Calculated properties

SiMeCl3 adsorbed on bare Co(0001), adsorbed as the whole molecule, 1.19 per square nanometre
functional: vdW-DF2
remark: the same calculation in r2SCAN+rVV10 missed its lab check; at best metastable, as a reacted form is lower in r2SCAN+rVV10
adsorption energy (negative if bound): -0.39 eV

cleavage of the Ge–O bond by HCl in water for the Ge(OH)₂F-OSiH₃ cluster model of oxidized SiGe, 3 more waters included explicitly, 1 mol dm⁻³ etchant with its components already associated, proceeds associatively
functional: PBE0-D3(BJ)/SMD//B3LYP-D4
remark: this method missed its lab check; in ωB97M-V/SMD it lies below a neighboring minimum, so is no barrier from that side
Gibbs energy of the second transition state relative to the separated reactants (H transfer, 25 °C): 17.7 kJ/mol